First-principles data

crystal; space group; system; functional; remark; density of states N(E) averaged over approximately EF ± 0.2 eV [states/eV per atom]
AuZn5; P21/m; (010) surface, 12.0 Å film; r2SCAN+SOC; doubtful; 0.255